Simulation summary

r2SCAN run on Cs2RbAsF6 (space group Fm-3m), under biaxial strain of -1.2% in the (110) plane finished: total energy per atom referenced to zero strain = 1.389 meV/atom, average in-plane normal stress (+ tensile, − compressive) = -0.692 GPa
r2SCAN run on Mn2Ga2Si (space group P-3m1), -1% biaxial strain in the (0001) plane (remark: doubtful) finished: total energy per atom referenced to zero strain = 2.570 meV/atom, average in-plane normal stress (+ tensile, − compressive) = -2.958 GPa